DFT results

At the RPBE level, Co adatom (single) on Co(0001), top layer Co_3Mg in composition (remark: the added element's arrangement is assumed) shows a distance to the nearest Co atom (at the easiest hop's saddle) of 2.16 Å, a height above the clean surface's outermost atom (at the easiest hop's saddle) of 1.11 Å, a Bader charge (at the easiest hop's saddle) of -0.38 e and a magnitude of its Hirshfeld spin moment (at the easiest hop's saddle) of 2.04 μB.